DFT results

We ran r2SCAN+D3(BJ) on H$_2$InCl$_5$ (P1, No. 1) and found that its harmonic average of the effective mass of holes over crystal directions is 1.816 m0. We ran MS-B86bl on chalcopyrite copper aluminium diselenide (biaxially strained by -1.5% in the (100) plane) and found that its harmonic average of the effective mass of holes over crystal directions is 0.447 m0, its energy relative to the unstrained structure is 3.175 meV per atom and its mean biaxial stress (tension positive) is -1.378 GPa. When Al$_2$In$_3$B$_3$P$_8$ (P222, No. 16) (biaxially strained by +1% in the (010) plane) is calculated with r2SCAN, the harmonic average of the effective mass of holes over crystal directions is 0.263 m0, the energy relative to the unstrained structure is 1.832 meV per atom and the mean biaxial stress (tension positive) is 1.623 GPa. We ran r2SCAN on pseudowollastonite-type strontium metasilicate (remark: doubtful) and found that its harmonic average of the effective mass of holes over crystal directions is 4.256 m0.